We ran r2SCAN on Y₂Rh₂Zn₃ (space group C2/m) and found that its stiffness coefficient c46 is 0.1 GPa.
When KNa₂AlO₃ (space group Pnma) is calculated with r2SCAN, the r2SCAN-calculated gap in the absence of spin-orbit effects is 3.90 eV.
When TlCaFeCl₅ (space group C2/c) is calculated with r2SCAN+U+rVV10, the heat of formation is -1.7 eV per atom.
When CaLa₂Y₄ (space group R3̄m) is calculated with r2SCAN, the distance between nearest yttrium atoms is 3.59 angstrom, the distance between the nearest lanthanum and yttrium atoms is 3.62 angstrom and the distance between nearest calcium atoms is 3.70 angstrom.
When TaNi₉Sb₂ (space group P4/mmm) is calculated with r2SCAN, the heat of formation is -0.2 eV per atom.
When Pd₈Sb₂Te (space group C2/m) is calculated with HSE06, the theoretical E_g (with SOC) is 0.00 eV.
We ran r2SCAN+rVV10 on C₁₅H₁₇FN₂O₂ (space group P1̄) and found that its electron occupation of the 2p subshell per carbon atom is 2.8, its band center ε_2p − E_VBM of occupied C states is -5.28 eV, its electron occupation of the 1s subshell per hydrogen atom is 0.7, its band center ε_1s − E_VBM of occupied H states is -5.47 eV, its electron occupation of the 2p subshell per oxygen atom is 4.5 and its band center ε_2p − E_VBM of occupied O states is -4.15 eV.
When ordered NiRhGe₀.₅Si₀.₅ (space group P4mm) is calculated with r2SCAN, the L* value is 74, the colour parameter a* is 1, the yellowness (b*) is 3 and the CIE 1976 a,b chroma is 3.
We ran r2SCAN on RhPt₂Al₃ (space group P4/mmm) and found that its reflectance at 450 nm is 42 %, its reflectance at 550 nm is 41 %, its reflectance at 633 nm is 53 % and its reflectance at 650 nm is 55 %.
We ran r2SCAN on CaZr₂Zn₆ (space group P6/mmm) and found that its volume per atom is 18 Å³/atom.
When LaAlSn (space group P6̄m2) is calculated with r2SCAN, the mean Bader atomic volume of lanthanum is 25.2 Å^3, the mean Bader atomic volume of aluminum is 17.6 Å^3 and the mean Bader atomic volume of tin is 37.6 Å^3.
When Ba₂La₂Bi₂P (space group I4/mmm) is calculated with r2SCAN+rVV10 (remark: metallic, and in good metals electrons carry most of the heat), the K/μ is 1.97, the longitudinal wave speed c_L is 3.32 km s⁻¹, the v_t is 1.83 km s⁻¹, the v_m is 2.04 km s⁻¹, the Debye temperature is 178 K and the minimal lattice thermal conductivity (k_min) is 0.33 W/(m·K).
When Ca₂Rh₅Si₄ (space group Fmmm) is calculated with r2SCAN, the unscreened free-carrier plasma energy ħω_p is 4.28 eV, the unscreened plasma energy (minimum over polarisation directions) is 2.37 eV, the lowest plasmon frequency is 18.30 eV, the plasmonic figure of merit −ε′/ε″ at 633 nm is 0.15, the solar absorptivity of the opaque material is 44 % and the luminous transmittance T_lum for a 10 nm thin film is 37 %.
When C₄H₁₂Cl₄FeN (space group Pma2) is calculated with r2SCAN+rVV10, the splitting between the top valence band and the next same-spin band is 0.03 eV.
We ran r2SCAN on Sr₂CuIO₆ (space group I4/m) and found that its mean Bader atomic volume of strontium is 16.2 Å^3, its mean Bader atomic volume of copper is 9.4 Å^3, its mean Bader atomic volume of iodine is 9.3 Å^3 and its mean Bader atomic volume of oxygen is 12.9 Å^3.
When Sc₆CuAg₅ (space group Immm) is calculated with r2SCAN, the volume per atom is 19 Å³/atom.
When RbBe₂ScCl₈ (space group R3̄) is calculated with r2SCAN+rVV10, the energy separation between the two highest valence bands is 0.11 eV.
When FrF₃ (space group P2₁2₁2₁) is calculated with r2SCAN shifted to the HSE06 gap, the refractive index in the long-wavelength limit is 1.74, the optical permittivity ε_opt is 3.01, the refractive index at a wavelength of 589 nm is 1.81, the Δn(λ → ∞) is 0.337, the birefringence at 589 nm is 0.408 and the Abbe number is 13.
We ran r2SCAN on Y₂Mn₃FeGe₄ (space group P4̄m2) and found that its worst-axis ρ_0λ is 49.4 ×10⁻¹⁶ Ω m² and its charge-current spin polarization P_j is 22 %.
When Sc3PtSi3 (space group Pnma) is calculated with r2SCAN, the electronic density of states at the Fermi level N(E_F) is 0.54 per eV per atom.
When C₁₃H₁₅Cl₄NO₄ (space group P2₁) is calculated with r2SCAN with spin–orbit coupling, the valence-band spin splitting Δ_v is 0.00 meV and the conduction band spin-splitting energy is 0.00 meV.
We ran r2SCAN+rVV10 on Tl₄UTe₅ (space group I4/m) and found that its volume per atom is 34 Å³/atom.
We ran r2SCAN+U on NiCoV4O12 (space group P1) and found that its stiffness coefficient c44 is 30.6 GPa, its stiffness coefficient c55 is 34.8 GPa, its stiffness coefficient c66 is 34.9 GPa, its stiffness coefficient c14 is 0.2 GPa, its stiffness coefficient c15 is -0.8 GPa and its stiffness coefficient c16 is 1.0 GPa.
We ran r2SCAN on ordered CaMg₀.₅Zn₁.₅Ge₂ (space group P4̄m2) and found that its L* value is 74, its colour parameter a* is 2, its yellowness (b*) is -8 and its CIE 1976 a,b chroma is 8.